Simulation summary

Ag₃SbS₄ (Pmn2₁) was studied in ensemble Monte Carlo (on r²SCAN's valleys corrected by HSE06), where its transient electron drift velocity averaged over the initial 50 nm at 20 kV/cm equals 0.99 10⁷ cm/s and its drift velocity of electrons in an electric field of 20 kV/cm equals 1.236 10⁷ cm/s.